{"compound": "Pd-Pb compound Pd4Pb", "space_group": "R-3m", "system": "(0001)-oriented surface", "method": "the study of adsorption in HSE06 (starting from r2SCAN's structures)", "DFT-HSE06 adsorption energy of atomic sulfur [eV]": -0.83}